Simulation summary

At the r2SCAN+rVV10 level, TlBiTeSe in R3m, no. 160 shows a formation energy from the elements of -0.42 eV per atom.
At the r2SCAN+rVV10 level, SrMnZnP in P4/nmm shows a formation energy from the elements of -0.64 eV per atom.
According to r2SCAN+rVV10, Ba<sub>4</sub>AsH<sub>5</sub> in C2/m, no. 12 has a formation energy from the elements of -0.76 eV per atom.
At the r2SCAN level, Ba<sub>2</sub>Pd<sub>6</sub>AuSb (barium palladium gold antimonide) in C2/m, no. 12 shows a formation energy from the elements of -0.59 eV per atom.
According to r2SCAN, Sc5AgGa4 in P4/mmm has a formation energy from the elements of -0.57 eV per atom.
At the r2SCAN level, TbMn<sub>2</sub>Ge<sub>2</sub> (terbium manganese germanide) in I4/mmm, no. 139 shows a formation energy from the elements of -0.60 eV per atom.
At the r2SCAN+rVV10 level, Cs<sub>2</sub>Au<sub>2</sub>ThSe<sub>4</sub> (cesium gold thorium selenide) in C2/m, no. 12 shows a formation energy from the elements of -1.22 eV per atom.
At the r2SCAN level, Ca2IrAg in P4/mmm shows a formation energy from the elements of -0.29 eV per atom.
According to r2SCAN, Eu3MnAlS7 in P6_3 has a formation energy from the elements of -1.74 eV per atom.
At the r2SCAN level, Ag3NbO4 in C2/c shows a formation energy from the elements of -1.31 eV per atom.
At the r2SCAN+rVV10 level, BaSr2I6 in C2/m shows a formation energy from the elements of -1.95 eV per atom.
At the r2SCAN level, CaIr2GaSi in P4/nmm shows a formation energy from the elements of -0.90 eV per atom.